Relaxed structures from a DFT study of an O vacancy near the interface of nitrided SiO2 on the polar faces of 4H-SiC

They can include metastable forms and reference structures, such as a clean host or a free molecule. Learned potentials proposed many of the starting structures, and made any amorphous part.

A reaction's end (C83H5N13O62Si122), relaxed in r2SCAN:
285
Lattice="11.0972 0 0 -0.4268 11.089 0 -0.4669 -0.38 26.8402" pbc="T T T"
C 7.982 0.702 0.551
C 2.032 2.066 0.702
C 6.348 6.518 0.748
C 3.289 7.295 0.694
C 0.21 7.945 0.671
C 10.13 2.942 0.787
N 5.004 1.376 0.924
C 1.213 5.059 0.853
N 8.374 8.784 0.886
N 5.406 9.565 0.865
N 2.448 10.248 0.936
N 10.543 10.971 0.891
N 7.093 3.605 0.968
N 4.192 4.284 0.968
N 9.246 5.824 1.006
Si 1.577 0.327 1.348
Si 9.728 1.136 1.303
Si 5.03 7.852 1.278
Si 1.993 8.55 1.331
Si 10.047 9.287 1.287
Si 7.103 10.006 1.254
Si 6.679 1.9 1.354
Si 3.758 2.589 1.36
Si 0.764 3.333 1.417
Si 8.775 4.134 1.428
Si 5.842 4.777 1.427
Si 2.943 5.516 1.418
Si 8.049 7.076 1.408
Si 4.138 10.756 1.359
Si -0.161 6.249 1.456
C 1.577 0.377 3.242
C 9.683 1.131 3.209
C 6.707 1.853 3.244
C 4.994 7.768 3.196
C 1.99 8.494 3.227
C 10.126 9.234 3.204
C 7.127 10.024 3.185
C 4.14 10.729 3.247
C 3.711 2.588 3.257
C 0.744 3.331 3.286
C 8.829 4.083 3.296
C 5.855 4.826 3.296
C 2.88 5.561 3.288
C -0.12 6.284 3.31
C 7.98 7.053 3.281
Si 8.837 10.482 3.841
Si 6.274 0.135 3.877
Si 3.285 0.866 3.888
Si 0.299 1.601 3.88
Si 8.406 2.348 3.887
Si 5.424 3.087 3.897
Si 2.451 3.825 3.909
Si 10.546 4.557 3.918
Si 7.555 5.323 3.92
Si 4.581 6.058 3.901
Si 1.589 6.782 3.904
Si 9.69 7.534 3.903
Si 6.698 8.292 3.86
Si 3.709 9.001 3.861
Si 0.72 9.736 3.869
C 6.273 0.129 5.779
C 3.287 0.865 5.784
C 0.297 1.6 5.774
C 8.409 2.343 5.782
C 5.429 3.086 5.787
C 2.444 3.827 5.795
C 10.545 4.561 5.799
C 7.554 5.315 5.802
C 4.576 6.054 5.791
C 1.584 6.782 5.796
C 9.686 7.528 5.792
C 6.692 8.273 5.77
C 3.708 8.994 5.771
C 0.724 9.729 5.769
C 8.834 10.471 5.751
Si 1.578 0.362 6.395
Si 9.687 1.101 6.39
Si 6.703 1.851 6.413
Si 3.724 2.592 6.409
Si 0.732 3.328 6.407
Si 8.83 4.075 6.406
Si 5.848 4.815 6.421
Si 2.872 5.554 6.415
Si -0.131 6.294 6.411
Si 7.976 7.04 6.417
Si 4.991 7.774 6.416
Si 2.004 8.504 6.418
Si 10.115 9.249 6.408
Si 7.125 9.989 6.403
Si 4.137 10.72 6.409
C 1.578 0.354 8.277
C 9.685 1.094 8.272
C 6.701 1.851 8.305
C 3.727 2.593 8.29
C 0.731 3.327 8.29
C 8.823 4.077 8.281
C 5.843 4.809 8.312
C 2.873 5.551 8.297
C -0.137 6.296 8.291
C 7.977 7.032 8.313
C 4.988 7.764 8.31
C 2.001 8.498 8.32
C 10.114 9.248 8.304
C 7.122 9.982 8.299
C 4.134 10.714 8.307
Si -0.123 -0.118 8.933
Si 7.982 0.616 8.931
Si 4.992 1.354 8.936
Si 2.028 2.068 8.887
Si 10.089 2.826 8.87
Si 7.126 3.58 8.937
Si 1.16 5.084 8.898
Si 9.264 5.792 8.937
Si 6.268 6.534 8.948
Si 8.407 8.759 8.939
Si 5.415 9.481 8.944
Si 4.139 4.315 8.952
Si 3.283 7.266 8.96
Si 0.287 8.009 8.953
Si 2.423 10.223 8.951
C 2.034 2.055 10.749
C 10.08 2.821 10.722
C -0.119 -0.113 10.84
C 7.982 0.617 10.829
C 4.985 1.35 10.832
C 7.132 3.581 10.835
C 1.162 5.094 10.766
C 9.267 5.785 10.844
C 6.27 6.528 10.848
C 8.407 8.762 10.834
C 5.406 9.466 10.847
C 4.141 4.314 10.866
C 3.274 7.255 10.872
C 0.272 8.003 10.865
C 2.413 10.214 10.863
Si 0.726 3.321 11.164
Si 9.7 1.128 11.442
Si 6.694 1.854 11.441
Si 8.858 4.046 11.449
Si 7.985 7.032 11.448
Si 1.579 0.38 11.499
Si 3.695 2.582 11.463
Si 5.86 4.804 11.49
Si 2.843 5.526 11.511
Si -0.127 6.263 11.503
Si 4.981 7.733 11.504
Si 1.977 8.481 11.493
Si 10.109 9.264 11.48
Si 7.112 9.982 11.454
Si 4.13 10.709 11.457
C 0.727 3.315 12.89
C 9.714 1.153 13.346
C 6.676 1.857 13.309
C 7.992 7.041 13.315
C 7.1 9.989 13.339
C 4.122 10.69 13.344
C 3.675 2.586 13.371
C 8.893 4.027 13.374
C 5.902 4.804 13.41
C 4.963 7.7 13.433
C 1.958 8.47 13.38
C 10.099 9.294 13.392
C 1.576 0.4 13.485
C 2.828 5.487 13.47
C -0.135 6.239 13.469
Si 6.239 0.133 13.939
Si 0.347 1.821 13.908
Si 8.391 2.334 13.945
Si 2.205 3.715 13.909
Si -0.383 4.366 13.918
Si 7.662 5.313 13.941
Si 3.675 8.965 13.934
Si 8.79 10.534 13.95
Si 3.315 0.861 14
Si 5.41 3.09 13.985
Si 9.665 7.571 13.983
Si 6.692 8.248 13.983
Si 4.566 5.938 14.098
Si 1.562 6.724 14.111
Si 0.703 9.733 14.069
C 0.722 3.279 15.213
H 6.708 8.251 15.463
O 3.596 0.918 15.63
O 8.353 2.151 15.589
O 7.973 5.447 15.552
O 3.48 8.94 15.558
O 8.53 10.707 15.585
N 6.265 0.359 15.682
N 5.344 3.029 15.738
N 9.488 7.786 15.702
O 4.642 5.648 15.752
N 0.718 9.444 15.818
N 1.625 6.816 15.894
Si 7.882 0.704 16.203
Si 5.016 1.402 16.292
H 0.706 3.252 16.302
Si 2.117 8.47 16.303
Si 8.966 6.338 16.472
Si 5.061 4.402 16.741
Si -0.636 8.808 16.718
O 10.342 5.473 16.776
Si 0.603 6.296 17.217
O 6.306 4.832 17.715
O 7.83 0.781 17.788
O 3.94 3.911 17.85
O 8.133 6.759 17.776
O 0.02 7.727 17.754
O 2.562 8.529 17.831
O 9.757 9.746 17.831
O 4.855 1.464 17.91
O 1.195 5.715 18.633
Si 6.967 6.008 18.604
Si 4.035 2.581 18.791
O 0.312 0.66 18.87
O 6.331 9.632 18.851
O 5.819 7.05 19.028
O 2.551 2.035 19.117
Si 7.486 -0.019 19.16
Si 9.986 10.507 19.241
H 8.111 3.046 19.341
Si 2.527 8.914 19.381
O 2.155 10.481 19.495
Si 1.732 0.768 19.657
Si 5.591 8.488 19.727
O 8.953 -0.256 19.799
O 7.76 5.398 19.88
O 4.02 8.741 19.95
H 6.575 0.696 20.025
O 8.36 2.44 20.044
Si 0.784 6.442 20.062
O 1.507 7.899 20.132
O 4.797 2.833 20.194
O 10.252 6.363 20.218
O -0.388 9.815 20.561
Si 8.958 5.713 20.944
O 1.361 0.878 21.244
O 6.234 8.423 21.205
O 1.314 5.671 21.387
Si 8.227 2.998 21.564
Si 5.258 2.687 21.74
O 9.204 4.293 21.701
O 6.689 3.428 21.905
Si 0.184 10.646 21.854
O 8.426 6.733 22.064
O 5.516 1.151 22.176
O 7.518 10.471 22.189
Si 6.519 9.26 22.54
O 8.719 1.845 22.578
O 4.087 3.205 22.725
O 10.488 -0.055 22.812
O 1.262 9.889 22.804
Si 8.952 0.312 23.032
Si 1.349 5.8 22.994
O 5.169 9.857 23.177
Si 5.249 0.298 23.52
Si 7.692 6.819 23.491
O 2.351 6.977 23.459
O 1.907 4.405 23.551
O 6.441 5.789 23.637
O -0.078 6.103 23.687
O 7.17 8.324 23.658
O 3.677 0.326 23.808
Si 3.257 3.683 24.027
Si 2.047 10.397 24.137
O 8.608 -0.001 24.6
O 8.684 6.609 24.719
O 4.607 7.337 24.704
O 6.12 0.853 24.793
O 4.27 4.691 24.792
Si 5.343 5.896 24.818
Si 3.016 7.575 24.795
O 2.643 9.126 24.919
O 2.685 2.556 25.049
O 1.508 0.161 25.108
Si 10.14 6.061 25.05
O -0.034 2.208 25.197
O 8.262 2.365 25.35
O 9.937 4.491 25.441
Si 7.586 0.863 25.524
Si 1.444 1.686 25.66
Si 9.729 2.924 25.806
O 2.527 6.748 26.113
O -0.278 7.139 26.098
O 6.181 5.898 26.197
H 0.788 4.686 26.603

A reaction's end (C83H5N13O62Si122), relaxed in HSE06:
285
Lattice="11.0972 0 0 -0.4268 11.089 0 -0.4669 -0.38 26.8402" pbc="T T T"
C 8.004 0.698 0.546
C 2.046 2.051 0.726
C 3.302 7.286 0.698
C 0.213 7.936 0.684
C 10.144 2.93 0.818
C 6.347 6.51 0.765
N 5.018 1.371 0.947
C 1.229 5.053 0.887
N 8.383 8.781 0.907
N 5.415 9.562 0.889
N 10.556 10.963 0.917
N 7.107 3.603 0.991
N 4.206 4.278 0.998
N 9.258 5.817 1.026
N 2.461 10.242 0.96
Si 9.741 1.127 1.324
Si 5.037 7.849 1.303
Si 2.002 8.543 1.34
Si 10.056 9.28 1.311
Si 7.114 10.004 1.269
Si 1.589 0.317 1.378
Si 6.695 1.897 1.364
Si 3.772 2.583 1.384
Si 0.78 3.324 1.442
Si 8.787 4.13 1.448
Si 2.958 5.512 1.444
Si 8.056 7.07 1.419
Si 4.149 10.753 1.383
Si 5.853 4.772 1.456
Si -0.151 6.243 1.481
C 9.691 1.13 3.227
C 5 7.771 3.214
C 1.998 8.493 3.238
C 10.133 9.235 3.222
C 7.137 10.028 3.197
C 1.586 0.375 3.264
C 6.719 1.853 3.255
C 3.721 2.588 3.276
C 0.755 3.33 3.307
C 8.84 4.084 3.314
C 5.864 4.826 3.319
C 2.891 5.563 3.31
C -0.113 6.285 3.331
C 7.985 7.054 3.292
C 4.149 10.73 3.267
Si 6.284 0.138 3.89
Si 3.293 0.867 3.905
Si 0.306 1.601 3.896
Si 8.415 2.35 3.901
Si 5.435 3.087 3.91
Si 2.461 3.828 3.925
Si 10.555 4.558 3.933
Si 7.565 5.326 3.934
Si 4.591 6.062 3.919
Si 1.597 6.785 3.919
Si 9.695 7.536 3.916
Si 6.705 8.297 3.871
Si 3.715 9.003 3.875
Si 0.728 9.735 3.883
Si 8.845 10.484 3.856
C 6.279 0.139 5.79
C 3.293 0.874 5.797
C 0.303 1.607 5.787
C 8.416 2.351 5.793
C 5.436 3.094 5.798
C 2.451 3.835 5.806
C 10.552 4.57 5.811
C 7.561 5.326 5.812
C 4.584 6.065 5.803
C 1.59 6.792 5.806
C 9.69 7.539 5.801
C 6.698 8.285 5.778
C 3.713 9.005 5.781
C 0.73 9.737 5.78
C 8.839 10.48 5.762
Si 1.583 0.371 6.404
Si 9.692 1.111 6.4
Si 6.71 1.861 6.423
Si 3.731 2.602 6.417
Si 0.738 3.336 6.414
Si 8.836 4.085 6.412
Si 5.855 4.825 6.427
Si 2.879 5.565 6.42
Si -0.126 6.306 6.415
Si 7.981 7.053 6.424
Si 4.997 7.787 6.423
Si 2.009 8.515 6.427
Si 10.12 9.26 6.416
Si 7.131 10.001 6.412
Si 4.144 10.73 6.418
C 1.583 0.37 8.284
C 9.688 1.109 8.279
C 6.706 1.868 8.312
C 3.733 2.609 8.294
C 0.735 3.341 8.295
C 8.826 4.094 8.284
C 5.848 4.827 8.314
C 2.877 5.568 8.297
C -0.135 6.316 8.29
C 7.98 7.051 8.316
C 4.992 7.784 8.314
C 2.004 8.518 8.324
C 10.118 9.267 8.31
C 7.126 10.001 8.306
C 4.139 10.733 8.315
Si -0.119 -0.099 8.94
Si 7.985 0.635 8.939
Si 4.997 1.373 8.942
Si 2.034 2.084 8.889
Si 10.09 2.843 8.869
Si 7.13 3.599 8.939
Si 4.143 4.334 8.949
Si 1.161 5.103 8.889
Si 9.266 5.811 8.935
Si 6.27 6.553 8.946
Si 8.411 8.78 8.944
Si 5.419 9.502 8.95
Si 3.286 7.287 8.957
Si 0.289 8.029 8.954
Si 2.428 10.242 8.956
C 2.041 2.077 10.749
C 10.078 2.843 10.718
C 1.158 5.118 10.748
C -0.115 -0.086 10.846
C 7.983 0.644 10.838
C 4.989 1.377 10.836
C 7.133 3.608 10.834
C 9.265 5.81 10.836
C 6.269 6.556 10.84
C 8.409 8.791 10.837
C 5.409 9.495 10.85
C 4.142 4.34 10.854
C 3.273 7.282 10.862
C 0.271 8.029 10.862
C 2.418 10.24 10.866
Si 0.726 3.345 11.142
Si 9.703 1.153 11.445
Si 6.694 1.885 11.446
Si 8.86 4.073 11.442
Si 7.984 7.059 11.437
Si 1.585 0.406 11.505
Si 3.7 2.614 11.461
Si 5.859 4.834 11.479
Si 2.837 5.552 11.484
Si -0.128 6.287 11.489
Si 4.979 7.763 11.494
Si 1.977 8.508 11.486
Si 10.109 9.293 11.484
Si 7.114 10.01 11.461
Si 4.135 10.738 11.462
C 0.724 3.341 12.865
C 9.717 1.184 13.35
C 6.675 1.9 13.319
C 7.989 7.074 13.299
C 7.099 10.024 13.35
C 3.681 2.631 13.369
C 8.895 4.062 13.364
C 5.896 4.849 13.391
C 2.811 5.516 13.414
C -0.139 6.266 13.438
C 4.955 7.737 13.414
C 1.954 8.502 13.369
C 10.097 9.329 13.395
C 4.129 10.729 13.351
C 1.583 0.431 13.491
Si 0.353 1.855 13.892
Si 8.396 2.37 13.931
Si 2.203 3.752 13.876
Si -0.378 4.399 13.895
Si 7.654 5.35 13.923
Si 3.671 9.001 13.925
Si 6.246 0.176 13.951
Si 3.325 0.907 13.998
Si 5.412 3.15 13.996
Si 4.534 5.975 14.045
Si 9.666 7.595 13.966
Si 6.688 8.275 13.971
Si 8.787 10.57 13.967
Si 1.556 6.749 14.071
Si 0.703 9.758 14.073
C 0.733 3.315 15.177
O 7.94 5.47 15.535
H 6.699 8.267 15.451
O 3.465 8.978 15.546
O 3.629 1.001 15.619
O 8.371 2.204 15.583
O 8.521 10.767 15.606
N 6.283 0.433 15.695
O 4.504 5.682 15.678
N 9.488 7.785 15.673
N 5.372 3.138 15.763
N 1.628 6.82 15.842
N 0.712 9.446 15.82
Si 7.887 0.768 16.235
Si 5.042 1.495 16.283
H 0.731 3.289 16.265
Si 2.114 8.458 16.276
Si 8.974 6.32 16.449
O 10.379 5.478 16.649
Si 4.988 4.539 16.744
Si 10.451 8.787 16.704
H 8.436 3.418 17.023
Si 0.613 6.285 17.157
O 6.031 5.308 17.718
O 8.21 6.828 17.746
O 0.022 7.699 17.719
O 7.845 0.952 17.817
O 3.91 3.942 17.846
O 2.577 8.406 17.799
O 9.733 9.69 17.845
O 4.877 1.524 17.894
O 8.497 3.841 17.888
H 9.329 3.533 18.25
Si 6.868 6.42 18.536
O 1.151 5.663 18.579
Si 3.926 2.569 18.711
O 6.005 7.791 18.71
O 0.224 0.684 18.788
O 2.43 1.986 18.821
Si 9.97 10.505 19.214
Si 2.437 8.862 19.324
O 1.998 10.418 19.295
Si 7.598 0.568 19.385
O 6.029 10.465 19.432
Si 1.677 0.748 19.495
O 8.995 -0.123 19.792
Si 5.521 8.937 19.752
O 7.424 5.853 19.94
O 3.92 8.857 19.942
Si 0.667 6.363 20.004
O 10.134 6.121 20.104
O 1.407 7.835 20.066
O 4.453 2.647 20.224
O 8.895 3.735 20.627
O -0.405 9.861 20.555
Si 8.785 5.378 20.68
Si 7.898 2.485 21.028
O 1.43 0.894 21.103
O 6.116 8.477 21.168
O 1.2 5.661 21.368
O 6.545 3.232 21.56
Si 5.11 2.507 21.685
Si 0.223 10.726 21.802
O 5.479 0.988 22.141
O 7.753 10.237 22.149
O 8.588 5.829 22.219
O 8.562 1.716 22.315
Si 6.662 9.121 22.516
O 10.571 0.127 22.773
O 4.104 3.069 22.796
O 1.283 9.956 22.76
Si 8.988 0.285 22.943
Si 1.328 5.738 22.971
O 7.36 7.965 23.339
O 1.895 4.312 23.446
Si 7.758 6.423 23.449
O 2.377 6.867 23.44
O 5.477 9.804 23.373
Si 5.344 0.208 23.56
O 6.411 5.557 23.699
O -0.041 6.069 23.753
O 3.78 0.167 23.863
Si 3.224 3.624 24.022
Si 2.063 10.343 24.134
O 8.605 0.028 24.514
O 4.614 7.275 24.652
O 6.151 0.917 24.792
O 4.182 4.661 24.804
Si 5.305 5.817 24.837
O 8.668 6.446 24.767
Si 3.02 7.491 24.774
O 2.572 9.02 24.88
O 1.557 0.115 25.124
O 2.661 2.514 25.053
Si 10.162 6.017 25.098
O -0.029 2.129 25.231
O 8.312 2.365 25.346
Si 7.623 0.875 25.499
O 10.04 4.446 25.502
Si 1.452 1.631 25.686
Si 9.769 2.893 25.842
O 2.57 6.712 26.132
O -0.298 7.132 26.13
O 6.113 5.859 26.227
H 0.805 4.677 26.639

A reaction's end (C83H5N13O62Si122), relaxed in HSE06:
285
Lattice="11.0972 0 0 -0.4268 11.089 0 -0.4669 -0.38 26.8402" pbc="T T T"
C 7.984 0.701 0.567
C 2.037 2.07 0.716
C 3.291 7.3 0.704
C 0.208 7.942 0.683
C 10.131 2.942 0.811
C 6.343 6.522 0.759
N 5.006 1.377 0.947
C 1.212 5.061 0.875
N 8.373 8.786 0.91
N 5.405 9.566 0.891
N 10.543 10.971 0.913
N 7.094 3.606 0.991
N 4.194 4.285 0.991
N 9.244 5.824 1.032
N 2.449 10.249 0.957
Si 9.729 1.135 1.322
Si 5.029 7.855 1.304
Si 1.991 8.55 1.348
Si 10.047 9.286 1.306
Si 7.102 10.006 1.276
Si 1.578 0.328 1.365
Si 6.68 1.901 1.373
Si 3.761 2.59 1.381
Si 0.766 3.333 1.435
Si 8.774 4.135 1.45
Si 5.843 4.779 1.446
Si 2.945 5.519 1.434
Si 8.046 7.077 1.427
Si 4.138 10.757 1.382
Si -0.164 6.249 1.478
C 9.682 1.131 3.224
C 4.992 7.77 3.214
C 1.989 8.495 3.241
C 10.125 9.235 3.218
C 7.127 10.026 3.201
C 1.577 0.379 3.256
C 6.708 1.853 3.259
C 3.711 2.59 3.273
C 0.745 3.331 3.301
C 8.829 4.084 3.313
C 5.854 4.828 3.312
C 2.88 5.563 3.302
C -0.122 6.285 3.328
C 7.977 7.055 3.297
C 4.139 10.73 3.265
Si 6.274 0.136 3.89
Si 3.284 0.867 3.901
Si 0.298 1.602 3.891
Si 8.405 2.348 3.9
Si 5.425 3.088 3.908
Si 2.451 3.827 3.92
Si 10.545 4.557 3.93
Si 7.554 5.325 3.933
Si 4.58 6.06 3.915
Si 1.588 6.783 3.917
Si 9.688 7.535 3.916
Si 6.696 8.294 3.874
Si 3.706 9.002 3.875
Si 0.72 9.737 3.88
Si 8.837 10.482 3.853
C 6.271 0.13 5.788
C 3.285 0.866 5.793
C 0.296 1.6 5.782
C 8.408 2.343 5.79
C 5.428 3.087 5.795
C 2.443 3.828 5.802
C 10.544 4.561 5.808
C 7.552 5.316 5.811
C 4.575 6.055 5.8
C 1.583 6.783 5.805
C 9.684 7.529 5.8
C 6.69 8.274 5.779
C 3.706 8.995 5.78
C 0.722 9.729 5.776
C 8.832 10.472 5.758
Si 1.576 0.362 6.399
Si 9.685 1.101 6.394
Si 6.702 1.852 6.418
Si 3.723 2.593 6.413
Si 0.731 3.328 6.411
Si 8.828 4.076 6.41
Si 5.846 4.816 6.426
Si 2.871 5.555 6.419
Si -0.133 6.296 6.414
Si 7.974 7.041 6.423
Si 4.989 7.775 6.422
Si 2.002 8.505 6.425
Si 10.113 9.25 6.413
Si 7.124 9.99 6.409
Si 4.136 10.72 6.414
C 1.576 0.353 8.278
C 9.683 1.093 8.272
C 6.699 1.851 8.306
C 3.726 2.593 8.29
C 0.729 3.327 8.292
C 8.82 4.078 8.281
C 5.84 4.81 8.314
C 2.871 5.551 8.298
C -0.14 6.297 8.291
C 7.974 7.032 8.315
C 4.985 7.764 8.312
C 1.998 8.499 8.322
C 10.112 9.248 8.306
C 7.12 9.982 8.301
C 4.132 10.715 8.309
Si -0.125 -0.118 8.932
Si 7.979 0.617 8.93
Si 4.989 1.354 8.935
Si 2.027 2.067 8.883
Si 10.085 2.826 8.865
Si 7.124 3.581 8.936
Si 1.158 5.086 8.894
Si 9.261 5.792 8.936
Si 6.265 6.534 8.947
Si 8.405 8.759 8.938
Si 5.412 9.481 8.944
Si 4.137 4.316 8.951
Si 3.28 7.266 8.959
Si 0.284 8.009 8.952
Si 2.421 10.223 8.95
C 2.033 2.053 10.742
C 10.075 2.82 10.713
C -0.122 -0.113 10.835
C 7.979 0.617 10.824
C 4.981 1.35 10.826
C 7.129 3.581 10.829
C 1.159 5.096 10.757
C 9.264 5.784 10.838
C 6.267 6.528 10.843
C 8.404 8.762 10.829
C 5.403 9.465 10.841
C 4.138 4.314 10.86
C 3.27 7.254 10.866
C 0.268 8.002 10.859
C 2.41 10.213 10.858
Si 0.723 3.321 11.142
Si 9.697 1.128 11.432
Si 6.69 1.855 11.431
Si 8.856 4.045 11.439
Si 7.982 7.032 11.438
Si 7.108 9.982 11.444
Si 4.127 10.708 11.449
Si 1.576 0.38 11.493
Si 3.692 2.583 11.455
Si 5.857 4.804 11.483
Si 2.839 5.526 11.503
Si -0.13 6.262 11.495
Si 4.977 7.732 11.496
Si 1.973 8.479 11.484
Si 10.106 9.264 11.473
C 0.722 3.314 12.867
C 9.713 1.153 13.331
C 6.671 1.859 13.297
C 7.989 7.042 13.303
C 7.095 9.989 13.325
C 4.118 10.689 13.332
C 3.67 2.588 13.358
C 8.892 4.026 13.359
C 5.9 4.804 13.398
C 4.958 7.697 13.42
C 1.952 8.467 13.368
C 10.096 9.293 13.381
C 1.572 0.4 13.473
C 2.821 5.484 13.453
C -0.14 6.236 13.455
Si 6.235 0.135 13.923
Si 0.343 1.822 13.884
Si 8.389 2.332 13.927
Si 2.199 3.714 13.885
Si -0.386 4.364 13.896
Si 7.661 5.313 13.926
Si 3.67 8.962 13.919
Si 8.785 10.534 13.933
Si 3.313 0.862 13.983
Si 5.405 3.091 13.973
Si 9.663 7.568 13.971
Si 6.688 8.248 13.966
Si 4.558 5.934 14.081
Si 1.556 6.72 14.096
Si 0.701 9.73 14.054
C 0.719 3.278 15.18
H 6.706 8.253 15.445
O 7.978 5.446 15.532
O 3.471 8.931 15.54
O 3.597 0.921 15.609
O 8.354 2.148 15.567
O 8.524 10.707 15.564
N 6.262 0.366 15.662
N 5.339 3.033 15.724
O 4.617 5.637 15.729
N 9.488 7.782 15.69
N 0.717 9.436 15.799
N 1.616 6.807 15.877
Si 7.879 0.706 16.177
Si 5.013 1.408 16.272
H 0.705 3.25 16.268
Si 2.111 8.457 16.282
Si 8.962 6.333 16.459
Si 5.048 4.406 16.728
Si -0.632 8.801 16.699
O 10.34 5.47 16.761
Si 0.596 6.292 17.202
O 6.272 4.872 17.696
O 0.022 7.723 17.735
O 7.84 0.769 17.759
O 3.931 3.902 17.834
O 8.126 6.752 17.755
O 2.564 8.508 17.807
O 9.786 9.746 17.821
O 4.843 1.46 17.887
O 1.177 5.711 18.624
Si 6.948 6.027 18.592
Si 4.013 2.567 18.764
O 6.284 9.667 18.837
O 0.255 0.695 18.891
O 5.807 7.087 19
Si 7.467 -0.003 19.132
O 2.52 2.02 19.054
Si 9.971 10.498 19.237
Si 2.51 8.909 19.351
O 2.101 10.47 19.433
Si 1.709 0.765 19.626
H 9.214 2.471 19.564
Si 5.568 8.512 19.713
O 8.931 -0.271 19.77
O 7.718 5.468 19.892
O 3.996 8.759 19.94
H 6.581 0.734 20.004
O 8.356 2.451 19.987
Si 0.765 6.447 20.048
O 1.49 7.902 20.105
O 4.725 2.79 20.193
O 10.236 6.368 20.198
O -0.4 9.834 20.564
Si 8.943 5.714 20.921
O 1.376 0.882 21.218
O 6.226 8.457 21.184
O 1.286 5.698 21.388
Si 8.243 2.978 21.517
O 9.219 4.273 21.628
Si 5.251 2.661 21.714
O 6.696 3.382 21.797
Si 0.184 10.67 21.849
O 8.453 6.696 22.09
O 5.513 1.138 22.18
O 7.536 10.481 22.195
Si 6.534 9.269 22.529
O 8.709 1.87 22.598
O 4.128 3.203 22.738
O 10.493 -0.007 22.798
O 1.256 9.921 22.808
Si 8.954 0.335 23.04
Si 1.347 5.797 22.995
O 5.194 9.86 23.189
Si 5.262 0.294 23.532
O 1.933 4.396 23.502
Si 7.707 6.812 23.502
O 2.337 6.972 23.475
O 7.185 8.318 23.631
O 6.456 5.785 23.665
O -0.065 6.074 23.725
O 3.693 0.315 23.827
Si 3.272 3.685 24.018
Si 2.046 10.407 24.144
O 8.618 0.011 24.605
O 8.697 6.625 24.735
O 4.599 7.338 24.685
O 6.134 0.853 24.8
O 4.268 4.699 24.791
Si 5.339 5.903 24.827
Si 3.012 7.576 24.801
O 2.623 9.123 24.916
O 2.682 2.572 25.046
O 1.518 0.178 25.116
Si 10.142 6.06 25.078
O -0.027 2.226 25.223
O 8.27 2.363 25.378
Si 7.595 0.863 25.538
O 9.925 4.497 25.477
Si 1.451 1.7 25.672
Si 9.732 2.928 25.834
O 2.55 6.766 26.136
O -0.28 7.133 26.129
O 6.149 5.918 26.218
H 0.78 4.687 26.625
